First-principles data

[PBEsol] Rb2TeO4 (I4/mmm): bulk modulus K = 59 GPa
[PET-OMat-S (machine-learned potential)] WNi2 (Immm): bulk modulus K = 242 GPa
[PBEsol] MgCu5 (P6/mmm): bulk modulus K = 122 GPa
[HSE06] BaCaSr4In2O2 (I4/mmm): bulk modulus K = 40 GPa
[PBEsol] BaIr2Sb2 (I4/mmm): bulk modulus K = 76 GPa
[PBEsol] CuIn2AsTe2 (I-4m2): bulk modulus K = 52 GPa
[PET-OMat-S (machine-learned potential)] Sr4Zn (Pm-3m): bulk modulus K = 14 GPa
[PET-OMat-S (machine-learned potential)] Sc4Zr3TiIn4 (C2/m): bulk modulus K = 79 GPa
[MACE-MPA-0 (machine-learned potential)] WMoAl2 (Pm): bulk modulus K = 209 GPa
[MACE-MPA-0+D3(BJ) (machine-learned potential)] Zr2TaNb5Se12 (P1): bulk modulus K = 51 GPa
[SevenNet-l3i5 (machine-learned potential)] In3Ga2P2Sb3 (R3m): bulk modulus K = 38 GPa
[LDA] AsSCl (P63mc): bulk modulus K = 34 GPa
[MACE-MPA-0 (machine-learned potential)] LaZnAsO (R-3m): bulk modulus K = 88 GPa
[SG4] KNa2Au3As2 (R-3m): bulk modulus K = 34 GPa
[PBEsol] Al2S2Te (I41md): bulk modulus K = 28 GPa
[PET-OMat-S (machine-learned potential)] BaPt2Cd (R-3m): bulk modulus K = 53 GPa